Calculated properties

| crystal | symmetry | case | functional | remark | result |
|---|---|---|---|---|---|
| Ca3MgO | Pm-3m | - | r²SCAN+rVV10 | - | heat of formation -1.27 eV atom⁻¹ |
| MoOsBe | Ima2 | - | r2SCAN | - | bulk modulus 295 GPa |
| PtTl | P6/mmm | - | r2SCAN | - | atomic volume 21.9 Å3/atom |
| GeCl<sub>2</sub>F<sub>2</sub> | C2/c | - | the study of doping limits (r²SCAN+rVV10, against HSE06's band edges) | - | upper limit of the Fermi level under n-type doping, measured down from the CBM 0.91 eV; VBM-referenced Fermi energy at the hole-doping limit 0.37 eV |
| Cs<sub>3</sub>O<sub>4</sub> | Fdd2 | - | HSE06 | - | calculated minimum direct energy gap 0.42 eV; calculated band gap in the presence of spin-orbit coupling 0.29 eV |
| HfMgN<sub>2</sub> | R-3m | - | r2SCAN | - | magnetization M 0.00 μ_B/atom |
| YLa<sub>3</sub>O<sub>6</sub> | Ia-3 | - | HSE06 | - | calculated electronic band gap 4.53 eV |
| RuInO<sub>4</sub> | I4<sub>1</sub>md | - | r2SCAN | - | heat of formation -1.34 eV atom⁻¹ |
| ordered Hf<sub>0.875</sub>Zr<sub>0.125</sub>C<sub>2</sub>N<sub>4</sub> | C2 | - | r²SCANh | - | calculated electronic band gap 3.73 eV |
| Hf<sub>4</sub>AlN<sub>3</sub> | P6<sub>3</sub>/mmc | - | PBEsol | - | atomic volume 13.4 Å3/atom |
| FeBeB | Cmcm | - | r2SCAN | - | magnetization M 0.00 μ_B/atom |
| Ge1 K2 Te4 Zn1 | I4̄2m, No. 121 | (110) face | r²SCAN+rVV10 | - | specific surface energy 0.32 J m⁻² |
| Mg<sub>15</sub>Si (0001) | P-6m2 | - | r2SCAN | - | specific surface energy 0.57 J m⁻² |
| Zr<sub>2</sub>CS MAX phase | - | - | r2SCAN | - | magnetization M 0.00 μ_B/atom |
| pyrochlore Hf<sub>2</sub>La<sub>2</sub>O<sub>7</sub> | - | - | r2SCAN | - | magnetization M 0.00 μ_B/atom |
| GeSeS | I2<sub>1</sub>2<sub>1</sub>2<sub>1</sub> | temperature: 300, carriers: holes, doping: 19 | phonons at Γ and the response to a field (r²SCAN+rVV10) | - | zero-frequency dielectric constant ε(0) given to AMSET 9.0; effective polar optical phonon energy ħω_po 27 meV |
| MgScB (0001) | P-3m1 | - | BEEF-vdW, on RPBE's structures | - | O adsorption energy (BEEF-vdW) -3.48 eV |
| BeIr<sub>2</sub>La<sub>2</sub> | C2/c | - | r2SCAN | - | heat of formation -0.66 eV atom⁻¹ |
| LaGe<sub>3</sub> | R-3m | - | r²SCAN+rVV10 | - | volumetric mass density 6.84 g/cc; decomposition energy (negative if stable) 83 meV atom⁻¹; cohesion energy 4.61 eV atom⁻¹; DOS at the Fermi level 0.41 per eV per atom |
| MgPd2Ag | I4/mmm | - | r2SCAN | - | magnetization M 0.00 μ_B/atom |
| CeCoGa | C2/m | - | PBEsol | - | volumetric mass density 8.47 g/cc; decomposition energy (negative if stable) -118 meV atom⁻¹; DOS at the Fermi level 0.83 per eV per atom |
| ScYS<sub>2</sub> | R-3m | - | r²SCAN+rVV10 | - | atomic volume 19.2 Å3/atom |
| CdHCl<sub>3</sub> | P2<sub>1</sub> | - | HSE06 | - | calculated electronic band gap 5.22 eV |
| W<sub>7</sub>PtSe<sub>16</sub> | P1 | - | HSE06 | - | calculated electronic band gap 0.67 eV |
| ZnMn<sub>7</sub>N<sub>2</sub> (001) | P4/mmm | - | r2SCAN | - | specific surface energy 1.34 J m⁻² |
| Dy<sub>4</sub>PbTe<sub>3</sub> (201) | Cmmm | - | r2SCAN | - | non-dissociative NH<sub>3</sub> adsorption energy with the r2SCAN functional -1.09 eV |
| Al<sub>7</sub>Ti<sub>3</sub> | I4<sub>1</sub>/amd | - | r2SCAN | - | heat of formation -0.44 eV atom⁻¹ |
| GdRhTe | Pnma | - | r2SCAN | the magnetic order is undecided | largest local moment 7.04 μB; saturation magnetic polarisation J<sub>s</sub> 1.25 T; abs(P(E<sub>F</sub>)) 70 %; energy of the lowest non-ferromagnetic order relative to the ferromagnetic state 1 meV per magnetic atom |
| NbAg<sub>2</sub>KSe<sub>4</sub> | Ama2 | - | DD-RSH-CAM with spin-orbit coupling | - | calculated electronic band gap 2.74 eV |
| Rb<sub>3</sub>AsS<sub>4</sub> | Pnma | - | HSE06 | - | calculated electronic band gap 3.32 eV |
| Zr<sub>3</sub>CaO | Cmcm | - | r2SCAN | - | volumetric mass density 4.77 g/cc; decomposition energy (negative if stable) 291 meV atom⁻¹; cohesion energy 5.40 eV atom⁻¹; DOS at the Fermi level 0.46 per eV per atom |
| CuNi<sub>4</sub>La | P-6m2 | - | r2SCAN | - | magnetization M 0.17 μ_B/atom |